First-principles data

r2SCAN+rVV10 run on tetragonal Ni3Cu (P4/mmm), (110) facet, 3.5 Å film finished: calculated energy band gap = 0.00 eV